formula & symmetry & case & functional & remark & result \\
\hline
monoclinic ZrTiSe$_{2}$S$_{2}$ & P2/m & +0.75% biaxial strain in the (100) plane & rev-vdW-DF2 & - & electronic density of states near the Fermi level (within about 0.2 eV) 0.128 states/eV per atom; strain energy 0.851 meV atom⁻¹; avg. in-plane stress (+ = tension) 1.008 GPa \\
hexagonal VSe & P6$_{3}$/mmc & +2% biaxial strain in the (0001) plane, other dimensions held & TASK & not the ground state & electronic density of states near the Fermi level (within about 0.2 eV) 0.201 states/eV per atom; average electron speed at the Fermi level 1.657 10⁵ m/s; spin polarization near E$_{F}$ 100 %; largest on-site spin moment 2.798 Bohr magnetons \\
Si3Al2C2N3 & R3m & at 16 GPa & PBEsol & - & electronic density of states near the Fermi level (within about 0.2 eV) 0.111 states/eV per atom \\
monoclinic Sc$_{4}$AsSb$_{2}$Bi & P2/m & at 1 GPa & PBEsol & - & electronic density of states near the Fermi level (within about 0.2 eV) 0.191 states/eV per atom \\
rhombohedral CuAlTe$_{2}$ & R3m & - & LAK & - & electronic density of states near the Fermi level (within about 0.2 eV) 0.064 states/eV per atom \\
hexagonal PtPd$_{5}$ & P$\bar{6}$2m & - & BEEF-vdW & - & electronic density of states near the Fermi level (within about 0.2 eV) 2.455 states/eV per atom \\
orthorhombic Al$_{4}$N$_{2}$AsSb & Pmm2 & - & PBEsol & - & electronic density of states near the Fermi level (within about 0.2 eV) 0.225 states/eV per atom \\
tetragonal BaZnGa$_{2}$Al & I$\bar{4}$m2 & - & TPSS & - & electronic density of states near the Fermi level (within about 0.2 eV) 0.335 states/eV per atom \\
HfTiSe2Te2 & Cm & - & r2SCAN+rVV10 & - & electronic density of states near the Fermi level (within about 0.2 eV) 0.220 states/eV per atom \\
tetragonal Ti$_{2}$FeIr$_{2}$PdAl$_{2}$ & P$\bar{4}$m2 & - & PBEsol & - & electronic density of states near the Fermi level (within about 0.2 eV) 0.469 states/eV per atom; spin polarization near E$_{F}$ 30.77 %; largest on-site spin moment 0.715 Bohr magnetons \\
tetragonal Ag$_{5}$Al$_{2}$ & I4/mmm & - & MS0 & - & electronic density of states near the Fermi level (within about 0.2 eV) 0.233 states/eV per atom \\
tetragonal ZrTa$_{2}$C$_{3}$ & I4/mmm & +1.2% uniaxial strain along [100] & r2SCAN & - & electronic density of states near the Fermi level (within about 0.2 eV) 0.289 states/eV per atom; strain energy 2.513 meV atom⁻¹; uniaxial stress σ (positive in tension) 5.490 GPa \\
LuPd3B & Pm-3m & - & r2SCAN & - & electronic density of states near the Fermi level (within about 0.2 eV) 0.513 states/eV per atom \\
layered LiNiO$_{2}$ & R$\bar{3}$m & at 4 GPa & PBEsol & - & electronic density of states near the Fermi level (within about 0.2 eV) 0.597 states/eV per atom; average electron speed at the Fermi level 1.670 10⁵ m/s; spin polarization near E$_{F}$ 99.90 %; largest on-site spin moment 0.734 Bohr magnetons \\
orthorhombic In$_{2}$AlNSb$_{2}$ & F222 & - & OFR2 & - & electronic density of states near the Fermi level (within about 0.2 eV) 0.449 states/eV per atom \\
trigonal Au$_{5}$In$_{2}$Sn$_{2}$ & P$\bar{3}$m1 & at 1 GPa & PBEsol & doubtful & electronic density of states near the Fermi level (within about 0.2 eV) 0.329 states/eV per atom \\